r2SCAN gives AgP2 (space group C2/m) an absorptive part of the interband relative permittivity at 3 eV of 20 and an absorptive part of the interband relative permittivity at 5 eV of 12. r2SCAN predicts that Hf2Rh3Pt3 (space group Pmmm) has an absorptive part of the interband relative permittivity at 0.5 eV of 23, an absorptive part of the interband relative permittivity at 0.75 eV of 34, an absorptive part of the interband relative permittivity at 1 eV of 26, an absorptive part of the interband relative permittivity at 1.25 eV of 24, an absorptive part of the interband relative permittivity at 1.5 eV of 22 and an absorptive part of the interband relative permittivity at 2 eV of 19. r2SCAN gives VFe6Ge (space group P4/mmm) an absorptive part of the interband relative permittivity at 3 eV of 18 and an absorptive part of the interband relative permittivity at 5 eV of 8.0. r2SCAN gives Sr4Au3Ge (space group Pmm2) an absorptive part of the interband relative permittivity at 0.5 eV of 36, an absorptive part of the interband relative permittivity at 0.75 eV of 34, an absorptive part of the interband relative permittivity at 1 eV of 26, an absorptive part of the interband relative permittivity at 1.25 eV of 18, an absorptive part of the interband relative permittivity at 1.5 eV of 14 and an absorptive part of the interband relative permittivity at 2 eV of 9.9. r2SCAN predicts that Y2Pt2Zn (space group Immm) has an absorptive part of the interband relative permittivity at 0.5 eV of 28, an absorptive part of the interband relative permittivity at 0.75 eV of 37, an absorptive part of the interband relative permittivity at 1 eV of 41, an absorptive part of the interband relative permittivity at 1.25 eV of 26, an absorptive part of the interband relative permittivity at 1.5 eV of 20 and an absorptive part of the interband relative permittivity at 2 eV of 14. r2SCAN gives CaScIn (space group P63/mmc) an absorptive part of the interband relative permittivity at 3 eV of 11 and an absorptive part of the interband relative permittivity at 5 eV of 7.6. r2SCAN predicts that Sc6Ir5Zn (space group Immm) has an absorptive part of the interband relative permittivity at 0.5 eV of 59, an absorptive part of the interband relative permittivity at 0.75 eV of 79, an absorptive part of the interband relative permittivity at 1 eV of 73, an absorptive part of the interband relative permittivity at 1.25 eV of 40, an absorptive part of the interband relative permittivity at 1.5 eV of 25 and an absorptive part of the interband relative permittivity at 2 eV of 11. r2SCAN gives CrCoIrAl (space group F-43m) an absorptive part of the interband relative permittivity at 3 eV of 28 and an absorptive part of the interband relative permittivity at 5 eV of 9.2. r2SCAN gives Ba2Pt4AuSn3 (space group P-4m2) an absorptive part of the interband relative permittivity at 3 eV of 8.0 and an absorptive part of the interband relative permittivity at 5 eV of 6.3. r2SCAN predicts that Ti2Rh5Ir (space group Pbam) has an absorptive part of the interband relative permittivity at 0.5 eV of 42, an absorptive part of the interband relative permittivity at 0.75 eV of 36, an absorptive part of the interband relative permittivity at 1 eV of 52, an absorptive part of the interband relative permittivity at 1.25 eV of 43, an absorptive part of the interband relative permittivity at 1.5 eV of 41 and an absorptive part of the interband relative permittivity at 2 eV of 44. r2SCAN gives bcc Pb an absorptive part of the interband relative permittivity at 3 eV of 15 and an absorptive part of the interband relative permittivity at 5 eV of 1.5. r2SCAN predicts that Ni12SiB5 (space group Immm) has an absorptive part of the interband relative permittivity at 3 eV of 9.8 and an absorptive part of the interband relative permittivity at 5 eV of 7.6. r2SCAN predicts that Sc6ZnGa5 (space group Cmmm) has an absorptive part of the interband relative permittivity at 0.5 eV of 7.3, an absorptive part of the interband relative permittivity at 0.75 eV of 13, an absorptive part of the interband relative permittivity at 1 eV of 16, an absorptive part of the interband relative permittivity at 1.25 eV of 36, an absorptive part of the interband relative permittivity at 1.5 eV of 39 and an absorptive part of the interband relative permittivity at 2 eV of 27. r2SCAN predicts that TaMn4Ru (space group F-43m) has an absorptive part of the interband relative permittivity at 0.5 eV of 65, an absorptive part of the interband relative permittivity at 0.75 eV of 45, an absorptive part of the interband relative permittivity at 1 eV of 44, an absorptive part of the interband relative permittivity at 1.25 eV of 44, an absorptive part of the interband relative permittivity at 1.5 eV of 40 and an absorptive part of the interband relative permittivity at 2 eV of 35. r2SCAN gives SrAg7Zn5 (space group Imm2) an absorptive part of the interband relative permittivity at 0.5 eV of 108, an absorptive part of the interband relative permittivity at 0.75 eV of 66, an absorptive part of the interband relative permittivity at 1 eV of 42, an absorptive part of the interband relative permittivity at 1.25 eV of 35, an absorptive part of the interband relative permittivity at 1.5 eV of 23 and an absorptive part of the interband relative permittivity at 2 eV of 11. r2SCAN gives CuAu2Zn4 (space group R-3m) an absorptive part of the interband relative permittivity at 3 eV of 7.2 and an absorptive part of the interband relative permittivity at 5 eV of 4.1.